Within DFT-r2SCAN, Li2GeTeO6 in P-31c is found to have an E_form of -1.74 eV per atom.

Within DFT-HSE06, WBaSiN4 in I-4 is found to have an E_form of -0.87 eV per atom.